First-principles data

Q: What does a collision-limit estimate on ωB97M(2)//PBE0-D3(BJ) give for the gas-phase reaction ZnCl(OiPr) → ZnCl + OiPr (remark: not checked against measurements)?
A: The upper-limit estimate of log10(k$_∞$ / s⁻¹) at T = 200 °C is -21.2, the upper-limit estimate of log10(k$_∞$ / s⁻¹) at T = 300 °C is -14.2 and the upper-limit estimate of log10(k$_∞$ / s⁻¹) at T = 400 °C is -9.3.